G0W0 from r²SCAN + r²SCAN relaxation energies run on ordered Hf₀.₅Zr₀.₅O₂ (P2₁), N substitutional on O, ordered alloy, Wyckoff position 2a, neighbors: 2 Zr + 1 Hf + 1 O, mean distance 2.21 Å (remark: the host's gap may be too narrow; not converged with the cell's size; not checked against measurements) finished: (4+/3+) CTL above the VBM = 0.64 eV, acceptor ionization energy (0/−) = 2.22 eV
HSE06-D3(BJ)//r²SCAN+rVV10 run on hydroxylated monoclinic HfO2(-111), with 2.3 terminal OH and 2.3 bridging OH per nm², reaction O-H* + HfCp2Cl2 → O-Hf(C5H5)2Cl* + HCl (first ligand exchange), 1.31 nm² cell (remark: not checked against measurements; the reference surface relaxed to a lower form; the surface rearranged as it relaxed) finished: E_rxn (separated products vs. separated reactants) = -0.86 eV, best-site reaction energy including product desorption, from separated reactants to separated products (best of the sites found) = -1.01 eV
HISS + transition-state theory with r²SCAN prefactors run on an O vacancy in amorphous In-Ga-Zn oxide (In:Ga:Zn = 2:3:1), mean over samples (remark: a learned potential made the glass; not checked against measurements) finished: log10 D (cm²/s) at 100 °C, E_F at the CBM, with trapping in charge state 0 = -27.0, log10 D (cm²/s) at 200 °C, E_F at the CBM, with trapping in charge state 0 = -21.4, log10 D (cm²/s) at 300 °C, E_F at the CBM, with trapping in charge state 0 = -17.8, log10 D (cm²/s) at 400 °C, E_F at the CBM, with trapping in charge state 0 = -15.2
CCSD(T)//ωB97X-D3(BJ) run on gas-phase electron-impact dissociative ionization AgCl(NH₃) + e⁻ → NH₃⁺ + AgCl + 2e⁻ (remark: not checked against measurements) finished: thermodynamic threshold (T = 0 K) = 11.45 eV
optB88-vdW//r²SCAN+rVV10 run on Cl-terminated Si₀.₅Ge₀.₅(100)-(2×1) (one Cl per dimer atom), reaction SiHCl3 → SiHCl2* + Cl* (opening one of the surface's Si-Ge bonds), 1.22 nm² periodic slab model (remark: not checked against measurements; one random arrangement of the alloy) finished: energy change of reaction from isolated reactants to adsorbed products = 1.06 eV
LDA run on Ti-doped tetragonal ZrO₂ (P42/nmc) with 6.25% of the cation sites substituted, ε_xx = ε_yy = -1% referred to the polar phase's (111) plane, this phase's own lowest-energy orientation, one SQS realization, Zr₃₀Ti₂O₆₄ (remark: the same calculation in r2SCAN+rVV10 missed its lab check) finished: tr(ε^S)/3 (static, relative) = 44.7, clamped static out-of-plane κ for a fourfold axis about 55° to the film normal = 54.1, minimum principal static dielectric constant (clamped, constant strain) = 21.8, intermediate principal value of the clamped static dielectric tensor = 44.1, largest principal static ε_r at constant strain = 68.4
optB88-vdW//r²SCAN+rVV10 run on OH-terminated amorphous Al₂O₃ (7.2 OH nm⁻²), reaction [CH3S]* + MoCl5 → Cl* + [CH3S]MoCl4 at a full inhibitor layer of methanethiol (bound by MeSH + OH* → CH3S* + H2O; 4.5 per nm²), less one molecule per cell,, 1.11 nm² periodic slab model (remark: not checked against measurements; an unconfirmed saddle; one patch of a glass that a learned potential made; the slab has a lower form) finished: ΔE_TS (vs. separated reactants) = -1.38 eV, energy barrier with respect to the adsorbed state = 0.37 eV
ωB97M-V//ωB97X-D3(BJ) run on CoF(CO)₂⁺ + CO dissociation channel of isolated CoF(CO)₃⁺ (remark: not checked against measurements; far from the other functionals; a ground state's spin is unsure) finished: dissociation energy at 0 K = 1.08 eV